Q: What does r²SCAN+rVV10 give for polar orthorhombic (Pca21) Hf0.5Zr0.5O2 with Gd on 12.5% of the cation sites and compensating vacancies on 3.12% of the O sites ((001) film at 0% biaxial strain, one quasi-random Hf14Zr14Gd4O62 cell) (remark: not checked against measurements)?
A: The unit-cell edge length a is 5.267 angstrom, the cell parameter b is 5.087 angstrom and the lattice parameter c is 5.138 angstrom.

Q: What does LDA give for Sr-Ti co-doped wurtzite AlN with 8.33% Sr and 8.33% Ti on the cation sites (stress-free, one quasi-random Al40Sr4Ti4N48 cell) (remark: not checked against measurements)?
A: The unit-cell edge length a is 3.174 angstrom and the lattice parameter c is 5.020 angstrom.

Task: estimate the LDA result for zinc and vanadium co-doped AlN, hexagonal BN-like polymorph with planarity enforced, 33.3% and 16.7% of cation sites respectively (stress-free, one quasi-random Al24Zn16V8N48 cell) (remark: not checked against measurements).
Answer: unit-cell edge length a 3.295 angstrom and lattice parameter c 4.311 angstrom

Task: estimate the r²SCAN result for wurtzite Al0.75Sc0.25N with Si on 6.25% of the cation sites and compensating vacancies on 2.08% of the cation sites ((0001) film at +3% biaxial strain, one quasi-random Al32Sc12Si3N48 cell) (remark: not checked against measurements).
Answer: unit-cell edge length a 3.312 angstrom and lattice parameter c 4.845 angstrom